Calculated properties

We ran r2SCAN+SOC on the point defect Cl_F in a sheet of TiF (on 1 of 18 sublattice sites) and found that its work function Φ is 4.09 eV.
When a thin (100)-oriented layer of VRh2 (roughly 10 angstroms thick) is calculated with OFR2, the work function Φ is 4.41 eV.
We ran DFT-PBEsol on a CuCrS2(11-20) slab (R3m) (film 5.2 angstroms in thickness) and found that its work function Φ is 4.99 eV.
When a NiAuAgIn2(11-20) slab (P3m1) (film 8.8 angstroms in thickness) is calculated with optB86b-vdW, the work function Φ is 4.56 eV.
When a FeRh2Pt(100) slab (I-4m2) (film 3.8 angstroms in thickness) is calculated with DFT (r2SCAN), the work function Φ is 4.82 eV.
We ran r2SCAN+D3(BJ) on a TiRuPtAl(110) slab (P4mm) (film 11.1 angstroms in thickness) and found that its work function Φ is 4.57 eV.
We ran DFT (r2SCAN) on a MoCr4(110) slab (I4/m) (film 9.1 angstroms in thickness) and found that its work function Φ is 3.88 eV.
When a (110) film of VNi (about 9 Å thick ({100} on the underlying cubic axes)) is calculated with TASK, the work function Φ is 3.99 eV.
When a Sc3RhIn3Sn2(10-10) slab (P-62m) (film 19.0 angstroms in thickness) is calculated with DFT (r2SCAN), the work function Φ is 3.90 eV.
When a thin (110)-oriented layer of ZrAu2Ga (roughly 9 angstroms thick) is calculated with MS-PBEl, the work function Φ is 4.58 eV.
We ran hybrid DFT (HSE06) on a Hf4AlP(100) slab (I422) (film 6.5 angstroms in thickness) and found that its work function Φ is 3.06 eV.
When a Ti2ZnGe3(010) slab (Amm2) (film 9.1 angstroms in thickness) is calculated with BEEF-vdW, the work function Φ is 4.73 eV.
We ran r2SCAN+D3(BJ)-ATM on a MgVN2(11-20) slab (R-3m) (film 7.2 angstroms in thickness) and found that its work function Φ is 3.70 eV.
When a WMo2Ru3(11-20) slab (P-6m2) (film 6.9 angstroms in thickness) is calculated with DFT (r2SCAN), the work function Φ is 4.16 eV.
We ran hybrid DFT (HSE06) on a thin (100)-oriented layer of SrRhZn (approximately 9 Å thick, indexed in the ordered unit cell, with Cu on the outermost Rh sites) and found that its work function Φ is 3.09 eV.
We ran DFT (r2SCAN) on a Ta6Nb5(100) slab (C2/m) (film 17.6 angstroms in thickness) and found that its work function Φ is 3.50 eV.